compound	system	method	remark	Al-I distance in the transition state (breaking bond) [Å]	zero-point correction to the forward barrier [eV]
AlI2–I bond-breaking step AlI3* → AlI2* + I* on Al-terminated Al3Ta(110) with 8.6 CH3 nm⁻² preadsorbed	1.4 nm² surface supercell	rev-vdW-DF2	the layer has a lower arrangement that the search missed; the saddle has no imaginary mode on a rigid slab; the layer rearranges into a lower form than its reference; the saddle is mainly another motion than the bond's breaking	2.96	-0.02